| crystal | system | method | remark | core-level Ge 3d5/2 binding-energy shift (relative to Ge bonded to 4 H in gaseous GeH4) [eV] | initial-state part of the Ge 3d5/2 shift (relative to Ge bonded to 4 H in gaseous GeH4) [eV] | final-state (screening) part of the Ge 3d5/2 shift (relative to Ge bonded to 4 H in gaseous GeH4) [eV] |
|---|---|---|---|---|---|---|
| β-Si3N4 (0001) surface without adsorbates | Ge atom (bonded to 4 H) of intact adsorbed GeH4, 0.67 nm⁻² coverage | r²SCAN ΔSCF on r²SCAN+rVV10 geometries | not checked against measurements; the surface is metastable, as it has a lower form; a 3p hole stands in for the 3d one; at best metastable, as a reacted form is lower | -0.27 | 1.65 | -1.92 |